Q: What does DFT (r2SCAN) give for Cu at the (21-31) TB in hcp Ru (substituting on the most open Ru site, one solute atom per 0.93 nm²) (remark: this method missed its lab check)?
A: The segregation energy from a substitutional site in bulk Ru (negative if bound) is -0.37 eV.

Task: estimate the HSE06-D3//r²SCAN+rVV10 result for CF₃COOH(ads) on β-Si₃N₄(0001), surface termination 6.0 NH₂/nm² + 6.0 NH/nm² (coverage 0.67 per nm², reacted: split into C2O2F3 (unbound) and H (on N), 1 O-H bond opened) (remark: not checked against measurements).
Answer: reactive adsorption energy from the gas (negative if exothermic) -1.14 eV

Q: What does DFT (r2SCAN) give for an O atom (bonded to 1 In and 2 Ga; 1.66 Å from the defect) at interstitial H (charge +1; as a hydroxyl; nearest metals Zn at 2.3 Å, Zn at 2.4 Å, Ga at 2.5 Å, Ga at 2.8 Å and In at 3.2 Å) in InGaZnO₄ quenched into the amorphous state at 270 K ps⁻¹ (remark: not checked against measurements; a learned potential made the glass; without the cell's charged background, about 0.2 eV higher per unit of positive charge; with the core hole its sign may differ)?
A: The initial-state O 1s binding-energy shift (relative to its element's mean in the defect-free film) is 0.49 eV and the initial-state O 1s binding-energy shift (relative to the same atom without the defect) is 0.53 eV.

Q: What does r²SCAN on r²SCAN+rVV10 geometries give for the reaction Si-O + H2O → Si-OH + H-O of one molecule with one Si-O bond in SiO₂ (amorphous, ordinary density, from bond switching) (at one 1.61 Å bond picked as typical, with the attacked Si bonded to 4 O, and the leaving O to 2 Si at an angle of 166° to the bond) (remark: barely checked against measurements; the glass is a bond-switching model; probably about 0.2 eV too low, to judge by coupled cluster on molecules; the highest of 2 saddles; the attacked bond doesn't fully break; a higher saddle may lie on the way)?
A: The transition-state energy (relative to the free gas and the empty glass) is 1.72 eV and the activation barrier (from the molecule's lowest state beside the bond) is 1.95 eV.